| compound | system | method | remark | result |
|---|---|---|---|---|
| gaseous Sc(MeCp)3 | partial pressure 10 Pa in 100 Pa of N2 | unimolecular rate theory on PBE0-D3(BJ) | the same calculation in ωB97M-V missed its lab check on main-group rates; faster routes may be missing | log10 of an upper bound on the total one-step unimolecular decomposition rate in s⁻¹ at 100 °C -10.6; log10 of an upper bound on the total one-step unimolecular decomposition rate in s⁻¹ at 200 °C -5.7; log10 of an upper bound on the total one-step unimolecular decomposition rate in s⁻¹ at 300 °C -2.4; log10 of an upper bound on the total one-step unimolecular decomposition rate in s⁻¹ at 400 °C -0.1; temperature at which the upper bound on the total single-step unimolecular decomposition rate constant reaches 0.01 s⁻¹ 315 °C |
| amorphous InGaZnO4 quenched at 3 K/ps | Zn atom (bonded to 4 O; 3.14 Å from the defect) at interstitial H (charge +1; as a hydroxyl; nearest metals Ga at 2.5 Å, Zn at 2.7 Å, Zn at 2.7 Å, In at 2.8 Å and Zn at 2.8 Å) | DFT-r2SCAN | not checked against measurements; a learned potential made the glass; without the cell's charged background, about 0.2 eV higher per unit of positive charge; with the core hole its sign may differ | Zn 1s BE shift (initial state only) vs. mean Zn BE of the defect-free film -0.14 eV; change in the atom's initial-state Zn 1s binding energy on introducing the defect 0.01 eV |
| bcc Fe | Be at a substitutional site (Be(Fe)) | RPBE | - | solute local moment -0.1 μ_B; defect-induced change in total magnetic moment -1.0 μ_B |
| CH3F on W(110) | - | r2SCAN+rVV10//rev-vdW-DF2 | the same calculation in rev-vdW-DF2 missed its lab check on binding energies | harmonic free energy of adsorption at 10 Pa and 200 °C 0.59 eV; harmonic free energy of adsorption at 10 Pa and 300 °C 0.80 eV; harmonic free energy of adsorption at 10 Pa and 400 °C 1.00 eV |
| elementary step CH2CNCH2* → CH2NCCH* + H* at the Ni/Si-terminated (111) surface of NiSi | - | harmonic transition-state theory on optB88-vdW//rev-vdW-DF2 | the same calculation in rev-vdW-DF2 missed its lab check on barriers | log10 of the site-normalized backward rate constant in s⁻¹ at unit coverages, 300 °C 3.0 |
| (-111)-oriented monoclinic HfO2 after surface hydroxylation (2.3 × 10¹⁴ terminal and 2.3 × 10¹⁴ bridging OH groups/cm²) | surface Hf atom (bonded to 6 O, and to N of the adsorbate; 1.5 Å below the adsorbate-free surface's top heavy atom) beside the adsorbed product of the step O-H* + O-Hf(C5H5)(NMe2)2* → (O)2Hf(C5H5)(NMe2)* + HNMe2 (earlier: HfCp(NMe2)3 binds at O-H and loses NMe2 as HNMe2), adsorption density 0.76 nm⁻² | HSE06 ΔSCF on r2SCAN+rVV10 geometries | its lab check passed, but had no case like this; the product may have lower forms; less sure for a transition metal in a compound | Hf 4f7/2 binding energy shift relative to the substrate peak -0.07 eV |
| gaseous Al(NCO)⁻ | doublet, anion of: (isocyanato)aluminium | ωB97X-D3(BJ) | more diffuse functions might bind the anion more | Al–N interatomic distance 1.905 Å |
| the reaction HCl* → Cl* + H* on Al/Rh-terminated RhAl(110) | - | rev-vdW-DF2 | not checked against measurements | reaction energy at infinite separation of the adsorbed species -1.51 eV |
| SiO2 film on (11-20)-oriented 4H-SiC | interstitial C (charge 0; 0.8 Å into the amorphous SiO2 from the interface; nearest its centre are C at 0.0 Å, O at 1.2 Å and C at 1.5 Å) in a stack | PBEsol on HSE06 geometries | atoms' shifts narrowly missed their lab check; one small model of the interface; atoms move off their sites | defect-induced initial-state Si 2p binding-energy shift for one atom 3.6 Å from the defect center (higher-valued of 2 site types at that distance) 0.03 eV; O 1s ΔBE due to the defect (initial state, single atom, r = 3.7 Å from the defect centre) -0.05 eV; C 1s ΔBE due to the defect (initial state, single atom, r = 3.7 Å from the defect centre) 0.02 eV |
| amorphous oxide of In and Zn in the atomic ratio 1:5 | O atom (neighbours Zn at 1.99 Å (which has 3 O), Zn at 2.03 Å (4 O), Zn at 2.06 Å (4 O), In at 2.24 Å (6 O); 2.49 Å from the defect) with the most spin in its sphere at interstitial H (charge 0; as H on metal; nearest metals Zn at 1.7 Å, Zn at 1.7 Å, In at 2.8 Å, Zn at 3.0 Å and In at 3.0 Å) | HSE06 on r2SCAN geometries | a learned potential made the glass; the structure isn't a minimum in HSE06; this form is never the stable one in HSE06 | ¹⁷O isotropic hyperfine coupling constant -14.0 MHz; smallest-magnitude principal component of the oxygen-17 hyperfine interaction 36.0 MHz; ¹⁷O hyperfine coupling Ayy (intermediate-magnitude principal value) 37.0 MHz; largest-magnitude principal value of the ¹⁷O hyperfine tensor -116 MHz |
| gas-phase reaction IrCp(cod) + NH3 → Ir(NH2)(cod) + CpH | cod: 1,5-cyclooctadiene | CCSD(T)//ωB97M-V | not checked against measurements; the saddle lies below the separated products; the barrier from the reactants' complex may be much higher | single-step enthalpy barrier at 298 K from separated reactants 140.9 kJ/mol |
| reaction AlH(N(CH3)2)* → AlH* + N(CH3)2* on Al-terminated θ-CuAl2(001) | - | optB88-vdW//rev-vdW-DF2 | the same calculation in rev-vdW-DF2 missed its lab check; the surface itself rearranges | reaction barrier measured from the adsorbed reactant 0.99 eV |
| gaseous IrH(CO)4 | name: tetracarbonylhydridoiridium | ωB97X-D3(BJ) | - | E_ZPE 1.127 eV |
| the reaction Mo(NH)I* → MoNI* + H* on Mo/N-terminated β-Mo2N(001) | - | r2SCAN+rVV10//rev-vdW-DF2 | this method puts whole depositions too far uphill; the program warned about an electronic state | reaction energy at infinite separation of the adsorbed species -0.06 eV |
| gas-phase ion-pair formation e⁻ + GeH3(OMe) → GeH2(OMe)⁺ + H⁻ + e⁻ | - | r2SCAN-D4//ωB97X-D3(BJ) | not checked against measurements | reaction threshold energy from thermochemistry at 0 K 10.08 eV |
| sphalerite ZnTe | substitutional P on the Zn site (P(Zn)) | DD-RSH-CAM | - | d_min(P–Te), q = +1 2.59 Å; displacement of P from the lattice site in charge state +1 0.17 Å; d_min(P–Te), q = 0 2.57 Å; displacement of P from the lattice site in charge state 0 0.85 Å; d_min(P–Te), q = -1 2.56 Å; displacement of P from the lattice site in charge state -1 1.15 Å |
| a-SiO2 with a surface OH coverage of 4.1 per nm² | (1,3-cyclohexadiene)(p-cymene)ruthenium adsorbed on a full inhibitor layer of acetic acid (bound by AcOH + OH* → C2H3O2* + H2O; 3.4 per nm²), less one molecule per cell,, 1.45 nm² supercell | rev-vdW-DF2//r2SCAN+rVV10 | not checked against measurements; one patch of a glass that a learned potential made; the slab has a lower form | molecular adsorption energy (negative if bound) -0.84 eV |
| threefold-coordinated Si atom with one dangling bond and three Si neighbours, near the interface between Si2N2O and Si(001) | 1.0 Å into the Si from interface 2, total charge 0, reaction: Si-H → bare Si + H in a nearby bond | r2SCAN + transition-state theory with a kT/h prefactor | one path at one site in one model; the same calculation in HSE06 missed its lab check | lg(kf/s⁻¹), ZPE-corrected, at 125 °C -16.0; lg(kf/s⁻¹), ZPE-corrected, at 400 °C -3.9; log10 of the ZPE-corrected reverse rate constant in s⁻¹ at 125 °C 6.9; log10 of the ZPE-corrected reverse rate constant in s⁻¹ at 400 °C 9.6 |
| TiO2 (anatase) | I41/amd film in (101) orientation, strained 0% along both in-plane directions | DD-PBE0 on r2SCAN+rVV10 geometries | not checked against measurements | theoretical bandgap 3.50 eV |
| wurtzite ZnO | substitutional Al on the Zn site adjacent to substitutional N on the O site (Al(Zn)–N(O)), charge 0, Cs symmetry, local vibrational mode: the 5th highest of 9 | DFT-r2SCAN | its lab check passed, but had no case like this; may lie within the host's longitudinal optical band | harm. freq. 612 1/cm; harmonic frequency ω with nitrogen-15 substituted for the defect's nitrogen-14 atom 597 1/cm |
| amorphous In-Ga-Zn oxide (In:Ga:Zn = 1:3:2) | O atom (neighbours Ga at 1.86 Å (which has 4 O), Ga at 1.87 Å (4 O), Zn at 2.16 Å (4 O), Zn at 2.33 Å (4 O)), defect-free, quenched sample 2, rearranged to a lower form, 1 eV broadening, energy scale calibrated to ZnO's measured peak | LAK with a full core hole on r2SCAN geometries | such values missed their lab check; a learned potential made the glass | O K-edge absorption threshold (taken at a cross-section of 0.25 Mb) 532.68 eV; E_centroid (O K-edge XAS, 528–548 eV) 538.49 eV; X-ray absorption peak energy Ep (O K edge, 1st of 3 peaks) 534.5 eV; energy of the 2nd of 3 peaks in the O K-edge XANES 537.1 eV; hν at O K-edge XAS peak 3 of 3 545.7 eV |
| perovskite SrTiO3 with 1 V_Sr + 1 V_O per 8 f.u. | lowest-energy configuration found, zero stress, space group Cm, pseudocubic axes with a ≤ b ≤ c | r2SCAN+rVV10 | not checked against measurements; functionals disagree on whether it's polar; the cell is polar, so this may be a frozen ferroelectric's response; omits the quantum motion that keeps real SrTiO3 non-polar; includes local shifts around the defects | ionic polarization calculated from formal charges 14.3 μC/cm² |
| surface reaction SiCl* + H* → HCl* + Si* on the Mo(111) surface | - | rev-vdW-DF2 | this method missed its lab check; probably too high; only an estimate, as no saddle converged; a reactant or product has no intact minimum | transition-state energy relative to the separately adsorbed reactants 1.31 eV |
| TiN(111)/orthorhombic Hf0.5Zr0.5O2/TiN(111) stack with 5.6 additional O atoms per nm² | Ti atom (bonded to 3 N at 2.08 to 2.12 Å, 1 H at 2.14 Å and 3 O at 2.20 to 2.44 Å; bonded to the added H; in the electrode's outer plane that the polarization points away from) at interstitial H (2.2 Å into the orthorhombic Hf0.5Zr0.5O2 from the electrode's outer plane that the polarization points away from) in a stack | r2SCAN ΔSCF | atoms' shifts narrowly missed their lab check; one small model of the interface; the oxide has a head-to-head domain wall | Ti 2p core-level shift relative to the same atom in the defect-free structure 0.05 eV |
| Cu in place of one Ru atom 1.3 Å below the Al-terminated RuAl(100) surface | - | r2SCAN+rVV10 on rescaled rev-vdW-DF2 geometries | the same calculation in rev-vdW-DF2 missed its lab check on pure metals | E_sub (Cu replacing Ru, solid Cu and Ru as references) 0.81 eV; energy of the impurity at this site relative to the same kind of site 4.3 Å deep (negative means more stable here) 0.65 eV |
| perovskite modification of SrSnO3 | biaxially strained (111) film, ε = 0%, Pnma structure | DFT-PBEsol | not checked against measurements | elastic strain energy relative to the stress-free state 0.0 meV per formula unit; in-plane stress (σxx + σyy)/2 (tensile positive) 0.2 GPa |
| TiOCl2(OH)(H2O)2⁻ (aq) | distorted octahedral singlet complex | B3LYP-D4/C-PCM with no outer waters | - | length of the Ti–Cl bond 2.441 Å; Ti–O distance (terminal oxo) 1.652 Å; Ti–OOH distance 1.879 Å; minimum Ti–O(H2O) bond distance 2.258 Å; Ti–H2O bond length (max) 2.549 Å |
| amorphous Ga2O3 | Ga atom (bonded to 5 O; 2.88 Å from the defect) at interstitial H (charge +1; as a hydroxyl; nearest metals Ga at 2.2 Å, Ga at 2.3 Å, Ga at 2.6 Å, Ga at 2.9 Å and Ga at 2.9 Å) | LAK on r2SCAN geometries | such values missed their lab check; a learned potential made the glass; includes a lasting rearrangement of the glass | gallium-71 quadrupolar coupling C_Q -18.0 MHz |
| gas-phase reaction H2O + Si(OCH3)(OSiH3)3 → Si(OH)(OSiH3)3 + CH3OH | second reactant: a molecular model of a methoxy group; surface modeled: silica | ωB97M-V//ωB97X-D3(BJ) | not checked against measurements | reaction enthalpy ΔHr (298 K) 5.6 kJ/mol; Gibbs free energy of reaction at 100 °C and 1 bar -0.8 kJ/mol; Gibbs free energy of reaction at 200 °C and 1 bar -3.1 kJ/mol; Gibbs free energy of reaction at 300 °C and 1 bar -5.4 kJ/mol; Gibbs free energy of reaction at 400 °C and 1 bar -7.9 kJ/mol |
| threefold-coordinated Ge atom with one dangling bond and three Ge neighbours, near the interface between GeO2 and Ge(001) | 1.4 Å deep in the Ge from interface 2, EF = Ev(Ge), H2-molecule reservoir | DFT-r2SCAN | one site in one model; not checked against measurements | defect formation energy with the hydrogen-passivated site as the starting structure, charge +1 0.96 eV; defect formation energy with the hydrogen-passivated site as the starting structure, charge 0 0.50 eV; defect formation energy with the hydrogen-passivated site as the starting structure, charge -1 0.42 eV |
| silicon nitride wet-etch step in which aqueous H3O⁺ breaks the Si-N bond of the model cluster Si(OH)3-NH2 by acid hydrolysis | with 2 extra explicit water molecules and 1 M etchant, via an associative route | r2SCAN-D4/SMD//B3LYP-D4 | this method missed its lab check; ωB97M-V's Si-N barriers are far below those from measured etch rates | ΔG‡(25 °C, largest rise from reactants or any earlier minimum) 26.8 kJ/mol; common logarithm of the transition-state theory (TST) rate per bond per second in 1 molar etchant at 25 °C 8.1 |
| reaction Ta(CH3)F4* + H* → TaF4* + CH4* on Al-terminated Al3Ta(110) | - | harmonic transition-state theory on rev-vdW-DF2 | this method missed its lab check on barriers | log10 of the site-normalized backward rate constant in s⁻¹ at unit coverages, 300 °C 0.2 |